As vacancy with 2 added H near the interface of Al2O3 on As-terminated GaAs(001), top interface Al2O3/GaAs(001) with As termination, no. 1, 0.7 Å on the GaAs side by HSE06 (remark: one site in one model; the defect moves or rebonds away from this site; includes a wider rearrangement of the stack; not checked against measurements) -> binding energy (positive if bound) relative to 2 free H atoms (charge +1 before and after) 6.06 eV, binding energy (positive if bound) relative to 2 free H atoms (charge 0 before and after) 5.12 eV, binding energy (positive if bound) relative to 2 free H atoms (Fermi level at the VBM of GaAs) 6.04 eV
Si vacancy with added 2 H near the interface of nitrided SiO2 on 4H-SiC(11-20), Δz = 2.2 Å into 4H-SiC from interface 1 by HISS (remark: one site in one model; the defect moves or rebonds away from this site; includes a wider rearrangement of the stack; a broken-symmetry spin state; not checked against measurements) -> binding energy (positive if bound) relative to 2 free H atoms (charge 0 before and after) 8.11 eV, binding energy (positive if bound) relative to 2 free H atoms (Fermi level at mid-gap of 4H-SiC) 8.04 eV
O vacancy with 2 H atoms added near the interface between amorphous Al2O3 and β-Ga2O3(-201), within non-crystalline Al2O3, 0.7 Å from interface no. 2 by r2SCAN (remark: one site in one model; a lower structure may be missing; the passivant doesn't stay bonded at the defect; its depth differs with its charge; not checked against measurements) -> binding energy (positive if bound) relative to 2 free H atoms (Fermi level at the VBM of β-Ga2O3) 8.95 eV, binding energy (positive if bound) relative to 2 free H atoms (Fermi level at mid-gap of β-Ga2O3) 5.93 eV